amorphous Fe56B26Cr18; r2SCAN meta-GGA (remark: a learned potential made the glass); mass density ρ<sub>m</sub>: 7.016 g cm⁻³; mean number of nearest neighbours: 12.085; avg. bond length: 2.447 Å; E<sub>form</sub>: 0.069 eV/atom
glassy 60TiO<sub>2</sub>·26.7Nb<sub>2</sub>O<sub>5</sub>·6.7Sc<sub>2</sub>O<sub>3</sub>·6.7ZrO<sub>2</sub>; r2SCAN+rVV10 (remark: a learned potential made the glass); dens.: 4.29 g cm⁻³
glassy Ge<sub>26</sub>As<sub>5</sub>Sb<sub>13</sub>Se<sub>56</sub>; r2SCAN+rVV10 (remark: a learned potential made the glass); dens.: 4.69 g cm⁻³
amorphous Cu57Y43; r2SCAN meta-GGA (remark: a learned potential made the glass); dens.: 6.12 g cm⁻³
glassy Sb<sub>35</sub>Te<sub>27</sub>Se<sub>38</sub>; r2SCAN+rVV10 (remark: a learned potential made the glass); dens.: 5.51 g cm⁻³
glassy 73.8SiO<sub>2</sub>·19Al<sub>2</sub>O<sub>3</sub>·7.1SrO; r2SCAN+rVV10 (remark: a learned potential made the glass); mass density ρ<sub>m</sub>: 2.564 g cm⁻³; modulus of elasticity in tension: 70.360 GPa; mean cation coordination number: 4.238; avg. bond length: 1.773 Å; E<sub>form</sub>: -3.043 eV/atom
melt-quenched amorphous Fe<sub>71</sub>B<sub>21</sub>P<sub>8</sub>; r2SCAN meta-GGA (remark: a learned potential made the glass); mass density ρ<sub>m</sub>: 7.058 g cm⁻³; mean number of nearest neighbours: 11.935; avg. bond length: 2.457 Å; E<sub>form</sub>: -0.053 eV/atom
melt-quenched amorphous Mg<sub>70</sub>Ga<sub>20</sub>Zn<sub>10</sub> (at.%); r2SCAN meta-GGA (remark: a learned potential made the glass); dens.: 3.05 g cm⁻³